compound; symmetry; system; method; remark; result
LaRhSi; P213, no. 198; r2SCAN-relaxed structure; LAK + Boltzmann transport with a constant relaxation time; the same calculation in r2SCAN missed its lab check on Hall coefficients for a constant mean free path; 295 K ordinary Hall coeff. (low field, − for electrons, + for holes) 10.9 ×10⁻¹⁰ m³/C
LaNi2Si2; I4/mmm, no. 139; r2SCAN-relaxed structure; r²SCAN + SOC + Boltzmann transport with a constant mean free path; the same calculation in r2SCAN missed its lab check; "ordinary low-field Hall coefficient R_H for B ∥ a at 295 K (negative for electrons) 1.61 ×10⁻¹⁰ m³/C; ordinary weak-field Hall coefficient at 295 K with the field along the c axis (negative for electron-like carriers) -1.38 ×10⁻¹⁰ m³/C; direction-averaged ordinary low-field Hall coefficient R_H at 295 K (negative for electrons) 0.614 ×10⁻¹⁰ m³/C"
GaNb4S8; F-43m, no. 216; r2SCAN-relaxed structure; LAK + Boltzmann transport with a constant relaxation time; the same calculation in r2SCAN missed its lab check on Hall coefficients for a constant mean free path; 295 K ordinary Hall coeff. (low field, − for electrons, + for holes) -15.0 ×10⁻¹⁰ m³/C
NbPSe; Immm, no. 71; structure optimized with r2SCAN, axes chosen so that c > b > a; PBEsol + Boltzmann transport with a constant relaxation time; "the same calculation in r2SCAN missed its lab check on Hall coefficients for a constant mean free path; a component's sign depends on the scattering that is assumed; so anisotropic that a polycrystal's value can lie far from the mean"; "ordinary low-field Hall coefficient R_H for B ∥ a at 295 K (negative for electrons) 1.78 ×10⁻¹⁰ m³/C; ordinary Hall coefficient R_0 at 295 K in a weak field parallel to b (negative for electron-like carriers) -1.49 ×10⁻¹⁰ m³/C; ordinary weak-field Hall coefficient at 295 K with the field along the c axis (negative for electron-like carriers) -1.99 ×10⁻¹⁰ m³/C; direction-averaged ordinary low-field Hall coefficient R_H at 295 K (negative for electrons) -0.565 ×10⁻¹⁰ m³/C"